Calculated properties

hydroxylated α-Al2O3(0001) surface with 15.3 bridging OH groups per nm², band of the bend of OH bonded to two Al (the 3rd highest in wavenumber of 3 such; one mode per cell) at the reacting site before the step O-H* + MoOCl4 → O-MoOCl3* + HCl, 1.4 nm² cell by PBEsol (remark: not checked against measurements; less sure, as it couples to atoms that were held; rough, from few k-points) -> per-cell infrared absorption intensity summed over x and y in the surface plane 710 km/mol